Calculated properties

Crystal; Space group; Theory; Arithmetic mean of the Voigt and Reuss shear moduli [GPa]; Polycrystalline Young's modulus (Hill) [GPa]; Poisson's ratio (Voigt–Reuss–Hill average); Vickers hardness H_V from an empirical formula [GPa]; Longitudinal wave speed c_L in a polycrystal [km s⁻¹]; Polycrystalline shear wave velocity [km s⁻¹]
SnSi3; Fmm2; DFT-r2SCAN; 40.38; 102.1; 0.264; 6.098; 6.085; 3.445